DFT results

Formula & Case & Method & Energy of the lowest unoccupied d state above the CBM (G0W0 from r2SCAN) [eV] \\
\hline
Ruddlesden-Popper Fe$_2$Sr$_3$O$_6$ & start: r²SCAN & spin-polarised G0W0 from r²SCAN & 0.00 \\